DFT results

PBE predicts that A15 Mo3Al (Pm-3n) has an average DOS within approximately ±0.4 eV of the Fermi level of 0.455 states/eV per atom. r2SCAN+D3(BJ) predicts that a substitutional chlorine impurity at the sulfur site in TaMoS2Se2 (P-6m2) (1 in every 8 substituted) has an average DOS within approximately ±0.4 eV of the Fermi level of 0.280 states/eV per atom. PBE predicts that Li2NbO2 (P-3m1) has an average DOS within approximately ±0.4 eV of the Fermi level of 0.194 states/eV per atom. PBEsol predicts that Sn2CGe (R3m) has an average DOS within approximately ±0.4 eV of the Fermi level of 0.215 states/eV per atom. PBEsol gives a substitutional arsenic impurity at the germanium site (next to 3 Ge and 1 Si) in Ge3Si2C (P3m1) (1 in every 12 substituted) an average DOS within approximately ±0.4 eV of the Fermi level of 0.146 states/eV per atom. PBEsol predicts that TiN has an average DOS within approximately ±0.4 eV of the Fermi level of 0.424 states/eV per atom. PBEsol gives Al6N5P (P3m1) an average DOS within approximately ±0.4 eV of the Fermi level of 0.079 states/eV per atom. PBE+D3(BJ) predicts that Sn2S2TeSe (P3m1) has an average DOS within approximately ±0.4 eV of the Fermi level of 0.262 states/eV per atom. GFN1-xTB (tight binding) predicts that a neutral selenium vacancy in TiMoS2Se2 (P-6m2) (24 atoms/cell) (remark: doubtful: it relaxed to a cell whose proportions differ from the given one's by over 8%) has an average DOS within approximately ±0.4 eV of the Fermi level of 0.490 states/eV per atom. rVV10 predicts that tetragonal FeTe (P4/nmm) has an average DOS within approximately ±0.4 eV of the Fermi level of 0.726 states/eV per atom, a spin polarisation in the vicinity of the Fermi level of 10.43 % and a largest atomic spin magnetic moment of 1.988 μB. Measurements on it find an ordered moment of 2.3 μB (for Fe, approximate). PBE predicts that a neutral gold interstitial in Sc2AuGaTe5 (P3m1) (36 atoms/cell) has an average DOS within approximately ±0.4 eV of the Fermi level of 0.329 states/eV per atom. PBEsol gives TiMo3N4 (P6_3/mmc) an average DOS within approximately ±0.4 eV of the Fermi level of 0.451 states/eV per atom. WC gives TaWO4 (Cmmm) an average DOS within approximately ±0.4 eV of the Fermi level of 0.433 states/eV per atom. PBE+D3(BJ) predicts that a neutral molybdenum antisite on the hafnium site in HfMoS4 (P-6m2) (24 atoms/cell) has an average DOS within approximately ±0.4 eV of the Fermi level of 0.310 states/eV per atom. rev-vdW-DF2 predicts that a neutral platinum vacancy in PtPdSi (F-43m) (24 atoms/cell) has an average DOS within approximately ±0.4 eV of the Fermi level of 0.420 states/eV per atom. PBE predicts that Ag3In2 (R-3m) has an average DOS within approximately ±0.4 eV of the Fermi level of 0.295 states/eV per atom. MS2 predicts that TaSiC2 (P63mc) has an average DOS within approximately ±0.4 eV of the Fermi level of 0.264 states/eV per atom. PBEsol predicts that Au3Ag2Cu7 (P-4m2) (remark: doubtful) has an average DOS within approximately ±0.4 eV of the Fermi level of 0.248 states/eV per atom. r²SCAN predicts that a substitutional bismuth impurity at the lead site in Sn2PbSi5 (Cm) (1 in every 4 substituted) has an average DOS within approximately ±0.4 eV of the Fermi level of 0.140 states/eV per atom. LDA predicts that a substitutional antimony impurity at the titanium site (next to 3 S and 3 Se) in Ti4S2Se3Te3 (P3m1) (doped with 25% antimony) has an average DOS within approximately ±0.4 eV of the Fermi level of 0.672 states/eV per atom. r²SCAN gives a substitutional selenium impurity at the phosphorus site in BaIr2P2 (I4/mmm) (1 in every 10 substituted) an average DOS within approximately ±0.4 eV of the Fermi level of 0.374 states/eV per atom. vdW-DF2 predicts that a neutral Si vacancy (site 2 of 4) in SnSi4Ge5 (Cm) (30-atom cell) has an average DOS within approximately ±0.4 eV of the Fermi level of 0.210 states/eV per atom. rSCAN predicts that a neutral interstitial lithium atom in NbSi3C4 (P3m1) (32 atoms/cell) has an average DOS within approximately ±0.4 eV of the Fermi level of 0.279 states/eV per atom. BLYP predicts that IrRh2 (P-3m1) (under -1.6% of biaxial strain in the (0001) plane ({111} on the underlying cubic axes)) has an average DOS within approximately ±0.4 eV of the Fermi level of 1.250 states/eV per atom. r2SCAN+rVV10 predicts that a neutral germanium antisite on the silicon site in GeSi2C2Sn (I-4m2) (30 atoms/cell) has an average DOS within approximately ±0.4 eV of the Fermi level of 0.105 states/eV per atom. PBE+D3 gives a neutral silicon vacancy in CuGa2SiN4 (P-6m2) (32 atoms/cell) (remark: doubtful) an average DOS within approximately ±0.4 eV of the Fermi level of 0.386 states/eV per atom. LDA predicts that a neutral W vacancy in WAl5 (P6322) (36-atom cell) has an average DOS within approximately ±0.4 eV of the Fermi level of 0.271 states/eV per atom. r2SCAN+SOC predicts that Ta substituting for Nb in NbWO4 (P-6m2) (1 in 4) has an average DOS within approximately ±0.4 eV of the Fermi level of 0.326 states/eV per atom. WC predicts that InAlAs2 (P-3m1) has an average DOS within approximately ±0.4 eV of the Fermi level of 0.386 states/eV per atom. LAK predicts that B20 NiSi (P213) has an average DOS within approximately ±0.4 eV of the Fermi level of 0.321 states/eV per atom. LDA predicts that HfWN2 (P-6m2) has an average DOS within approximately ±0.4 eV of the Fermi level of 0.189 states/eV per atom. WC gives a substitutional nitrogen impurity at the oxygen site (site 3 of 4) in Re2MoO9 (Cmmm) (1 in every 18 substituted) an average DOS within approximately ±0.4 eV of the Fermi level of 0.248 states/eV per atom.